formula & system & theory & remark & ΔBE(Zr 3d5/2) vs. the substrate peak [eV] & Zr 3d5/2 initial-state shift vs. the substrate line [eV] & final-state relaxation term in BE(Zr 3d5/2) − BE(substrate Zr 3d5/2) [eV] \\
\hline
hydroxylated ($\bar{1}$11) face of monoclinic-phase ZrO$_{2}$ bearing 4.5 bridging OH groups per square nanometer & surface Zr atom (bonded to 6 O, and to O of the adsorbate; 1.8 Å below the adsorbate-free surface's top heavy atom) beside the adsorbed product of the step OH* + MeSO3H → O3SMe* + H2O, at a coverage of 0.75/nm² & r2SCAN ΔSCF on r2SCAN+rVV10 geometries & its lab check passed, but had no case like this; the product may have lower forms; less sure for a transition metal in a compound & 0.23 & 0.16 & 0.07 \\